With HSE06-D3(BJ)//r²SCAN+rVV10 with a ωB97M-V cluster correction, we obtain for the reaction GeCl4(g) → GeCl3* + Cl* (dissociative adsorption) at the two atoms of one dimer (bare Si and bare Si) on otherwise H-terminated Si(001)-(2×1) (periodic surface cell, 2.36 nm²) (remark: not checked against measurements) an E_ads before reaction (negative = bound) of -0.55 eV and a reaction energy from separated reactants to product of -3.48 eV.
With rev-vdW-DF2//r²SCAN+rVV10, we obtain for the reaction O-H* + SiMe3(NEt2) → O-SiMe2(NEt2)* + CH4 (first ligand exchange) on α-cristobalite SiO2(101) with 4.9 single silanols per nm² (1.63 nm² cell) (remark: not checked against measurements) an E_ads before reaction (negative = bound) of -0.88 eV, a ΔE_rxn from the separated reactants to the separated products of -1.70 eV, a reaction energy at the most stable site found, from separated reactants to separated products of -1.96 eV, a reaction energy to the adsorbed product state, referenced to the separated reactants, before desorption of -1.89 eV and a desorption energy of the gas-phase product of 0.18 eV.